{"formula": "Mo(110) (one adatom)", "case": "added Mo atom (originally bonded to 4 Mo) carrying 3 HCOO, cell area 1.75 nm²", "xc": "r2SCAN+rVV10", "remark": "a state may be metastable", "number of the Mo atom's remaining bonds to the surface": 4}